* Cu4W3MoO16 [P1]: r2SCAN+U electrons per atom (filled shells, O 2p) 4.9, band centre from the valence band top (filled shells, O 2p) -2.88 eV
* Sr3PdSn3Ge2 [P-62m]: DFT-r2SCAN electrons per atom (filled shells, Pd 4d) 9.4, band centre from the Fermi level (filled shells, Pd 4d) -3.21 eV, electrons per atom (filled shells, Sn 5s) 1.6, band centre from the Fermi level (filled shells, Sn 5s) -7.27 eV, electrons per atom (filled shells, Sn 5p) 2.9, band centre from the Fermi level (filled shells, Sn 5p) -2.82 eV